davemaoite (CaSiO3) (Pm-3m), +4.5% (110) biaxial strain | rigid-ion Morse (force field) | energy relative to the unstrained structure: 56.27 meV per atom | mean in-plane stress (negative in compression): 19.29 GPa
rock-salt TaC (Fm-3m), uniaxially strained by +4.5% along [110] | LDA (remark: doubtful) | energy relative to the unstrained structure: 31.07 meV per atom
SeS2 (C2), uniaxially strained by +0.5% along [010] | BEEF-vdW (remark: doubtful: it relaxed to a cell whose proportions differ from the given one's by over 8%) | energy relative to the unstrained structure: -0.004 meV per atom | σ_uniaxial (tensile > 0): 0.018 GPa
ordered Mg0.4Cd0.6Se (I-4m2), +1% (001) biaxial strain | r2SCAN+rVV10 | energy relative to the unstrained structure: 0.690 meV per atom | mean in-plane stress (negative in compression): 0.399 GPa
Mg4Cd2TeSe5 (P1), uniaxially strained by +1% along [001] | PBEsol | energy relative to the unstrained structure: 0.362 meV per atom | σ_uniaxial (tensile > 0): 0.420 GPa
Ta3Nb3As3Sb2P (C2), -2.25% (001) biaxial strain | r2SCAN | energy relative to the unstrained structure: 23.49 meV per atom | mean in-plane stress (negative in compression): -9.516 GPa
B2NP (Pmc21), +2.4% biaxial strain in the (001) plane | LDA | energy relative to the unstrained structure: 18.48 meV per atom | mean in-plane stress (negative in compression): 14.12 GPa
ordered Cd0.6Hg0.4Se (I-4m2), uniaxially strained by -2% along [100] | LDA | energy relative to the unstrained structure: 1.588 meV per atom | σ_uniaxial (tensile > 0): -0.915 GPa
SrBi2S6 (P-31m), uniaxially strained by -1% along [1-100] | SevenNet-l3i5 (machine-learned potential) | energy relative to the unstrained structure: 0.175 meV per atom | σ_uniaxial (tensile > 0): -0.196 GPa
Li2O (P42/mnm), -2.4% biaxial strain in the (110) plane | r2SCAN+D3(BJ)-ATM | energy relative to the unstrained structure: 7.643 meV per atom | mean in-plane stress (negative in compression): -5.857 GPa
zinc-blende CdSe (F-43m), uniaxially strained by -3% along [110] | PBEsol | energy relative to the unstrained structure: 3.598 meV per atom | σ_uniaxial (tensile > 0): -1.360 GPa
ordered K1.5Na0.5Mo0.5W0.5O4 (P3m1), uniaxially strained by -0.5% along [11-20] | MACE-MPA-0 (machine-learned potential) (remark: doubtful: the cells may differ in a second way, such as a distortion that only some of them made, so their differences needn't come from the stated change) | energy relative to the unstrained structure: -0.168 meV per atom | σ_uniaxial (tensile > 0): -0.074 GPa
Ba4N2HBr (R-3m), (0001) plane strained biaxially by +1.5%, remaining dimensions unchanged | r2SCAN | energy relative to the unstrained structure: 3.419 meV per atom | mean in-plane stress (negative in compression): 1.334 GPa
ordered In0.25Al0.75P0.5Sb0.5 (R3m), +0.5% (0001) biaxial strain | r2SCAN+D4+SOC | energy relative to the unstrained structure: 0.570 meV per atom | mean in-plane stress (negative in compression): 0.702 GPa
AgAlS2 (R-3m), uniaxially strained by -3.6% along [1-100] | MACE-MPA-0 (machine-learned potential) | energy relative to the unstrained structure: 5.840 meV per atom | σ_uniaxial (tensile > 0): -2.421 GPa
pyrite-type SnO2, shear strain of +1.5% between the [110] and [001] directions | PBEsol | energy relative to the unstrained structure: 0.862 meV per atom | shear component of the stress tensor: 1.652 GPa
BaAu2SiTe3Se (P1), uniaxially strained by -1.6% along [100] | r2SCAN | energy relative to the unstrained structure: 0.603 meV per atom | σ_uniaxial (tensile > 0): -0.368 GPa
Mg2ZnO3 (P4/nmm), uniaxially strained by +1.5% along [100] | PBEsol | energy relative to the unstrained structure: 1.648 meV per atom | σ_uniaxial (tensile > 0): 3.876 GPa
KCaBr3 (Cmcm), -2.25% (001) biaxial strain | PBEsol | energy relative to the unstrained structure: 3.754 meV per atom | mean in-plane stress (negative in compression): -0.891 GPa
zinc-blende MgSe (F-43m), (110) plane strained biaxially by +3%, remaining dimensions unchanged | r2SCAN | energy relative to the unstrained structure: 16.01 meV per atom | mean in-plane stress (negative in compression): 3.114 GPa
PtSeSO8 (Cm), +0.8% (010) biaxial strain | rVV10 | energy relative to the unstrained structure: 0.262 meV per atom | mean in-plane stress (negative in compression): 0.376 GPa
Rb2VCl3F (Immm), +0.8% uniaxial strain along [001] | CHGNet 0.3.0 (machine-learned potential) (remark: not the ground state) | energy relative to the unstrained structure: 0.110 meV per atom | σ_uniaxial (tensile > 0): 0.156 GPa
Ba2SrH3O3Br3 (R3), uniaxially strained by +1% along [11-20] | BEEF-vdW | energy relative to the unstrained structure: 0.196 meV per atom | σ_uniaxial (tensile > 0): 0.319 GPa
In4NP3 (R3m), +3% (0001) biaxial strain | HSEsol | energy relative to the unstrained structure: 19.04 meV per atom | mean in-plane stress (negative in compression): 4.374 GPa